{"formula": "bare Cu(111) versus amorphous SiO2 with 4.1 OH per nm²", "case": "initial uptake of tetraisopropoxohafnium after the inhibitor aniline (100 Pa; a full layer wherever it stays), precursor at 10 Pa", "xc": "transition-state theory on optB88-vdW//r²SCAN+rVV10 (no better than guessing on published processes)", "remark": "r2SCAN+rVV10 missed its lab check on sticking probabilities; first steps on ideal surfaces, not a film's selectivity; one patch of a glass that a learned potential made; the limits are for a further step that takes 1 s or no time; the slab has a lower form; this approach missed its lab check on selectivity; uptake on Cu(111) is rough", "lower limit of log10 of the uptake-rate ratio Cu(111)/SiO2 at 250 °C": -1.0, "lower limit of log10 of the uptake-rate ratio Cu(111)/SiO2 at 350 °C": -2.1, "upper limit of log10 of the uptake rate on Cu(111) over that on SiO2 at 250 °C": 0.0, "upper limit of log10 of the uptake rate on Cu(111) over that on SiO2 at 350 °C": -0.1}
{"formula": "Si", "case": "substitutional Ti atom, charge -1, spin 1/2, about D2d symmetry, nucleus: Ti with 4 Si at 2.50 Å, part of the defect and with the most spin", "xc": "r²SCAN on HSE06 geometries", "remark": "transition-metal guests' couplings missed their lab check; sensitive to the k-mesh; much of the isotropic part may be the PAW potential's error; the orbital term is left out, and may be large; in a test radical the isotropic part was over 25% off the all-electron value", "isotropic part of the ⁴⁷Ti hyperfine tensor [MHz]": -8.31}
{"formula": "reaction InHFCl(g) + e⁻ → InHF⁻(g) + Cl(g)", "xc": "B2GP-PLYP-D3(BJ)//ωB97X-D3(BJ)", "remark": "not checked against measurements", "thermochemical onset at 0 K [eV]": 1.88}
{"formula": "gaseous Si(vinyl)F", "case": "name: fluoro(vinyl)silicon", "xc": "B2GP-PLYP-D3(BJ)//ωB97X-D3(BJ)", "remark": "not checked against measurements", "vertical IE [eV]": 9.01, "adiabatic ionisation potential (AIP) [eV]": 8.63, "vertical electron affinity EA_v [eV]": 0.40, "adiabatic electron affinity [eV]": 0.67, "vertical detachment energy of the anion [eV]": 0.79}
{"formula": "BiI3-type VBr3", "xc": "RPBE//rev-vdW-DF2", "remark": "not checked against measurements; open d shells are described poorly without a U", "harmonic-phonon reaction free energy for formation from solid V and Br2 gas (200 °C, 1 bar) [eV/atom]": -0.571, "harmonic-phonon reaction free energy for formation from solid V and Br2 gas (300 °C, 1 bar) [eV/atom]": -0.512, "harmonic-phonon reaction free energy for formation from solid V and Br2 gas (400 °C, 1 bar) [eV/atom]": -0.454}
{"formula": "RhSi", "sg": "Pnma", "case": "(1 1 0) slab, outer planes as cut: Rh2/Si/Si/Rh2 at depths of 0.0/0.5/0.9/1.4 Å, axes: 5.6 × 3.1 × 6.4 Å", "xc": "rev-vdW-DF2", "remark": "not checked against measurements", "surface energy σ (at mid-range chemical potentials) [J/m²]": 2.34, "surface energy σ (Si-poor limit) [J/m²]": 2.14, "surface energy σ (Si-rich limit) [J/m²]": 2.54}
{"formula": "a-WO3 surface (4.1 OH nm⁻²) representing the native oxide of tungsten", "case": "MoO2Cl2 adsorbed on a full inhibitor layer of (dimethylamino)trimethylsilane (bound by SiMe3(NMe2) + H* → SiC3H9* + C2H7N; 2.7 per nm²), less one molecule per cell,, 1.46 nm² surface unit cell", "xc": "r²SCAN+rVV10", "remark": "not checked against measurements; one patch of a glass that a learned potential made", "adsorption energy for molecular (undissociated) adsorption, negative if favorable [eV]": -0.75}
{"formula": "a-InGaZnO4 with a surface OH coverage of 6.9 per nm²", "case": "reaction MoO2Cl2 → MoO2Cl* + Cl* at a full inhibitor layer of (dimethylamino)trimethylsilane (bound by SiMe3(NMe2) + H* → SiC3H9* + C2H7N; 3.4 per nm²), less one molecule per cell,, in-plane cell area 1.16 nm², pressure of the gas 10 Pa", "xc": "transition-state theory on optB88-vdW//r²SCAN+rVV10", "remark": "not checked against measurements; one patch of a glass that a learned potential made; the product can fall back, so it assumes a further step that takes 1 s; the slab has a lower form; with estimated vibrations", "log10 of the net rate per site in s⁻¹ at 250 °C, for this reaction in the absence of competing ones": 2.5, "log10 of the net rate per site in s⁻¹ at 400 °C, for this reaction in the absence of competing ones": -1.0, "log10 of the net rate per site in s⁻¹ at 550 °C, for this reaction in the absence of competing ones": -3.1}